Computed values

1. Al (Fm-3m, no. 225), K diffusion via vacancies, on Al's site, paired with a vacancy of Al: r²SCAN K magnetic moment at the saddle point 0 Bohr magnetons, relaxation volume at the saddle point 22.1 Å³, closest K-Al contact in the saddle-point configuration 2.91 Å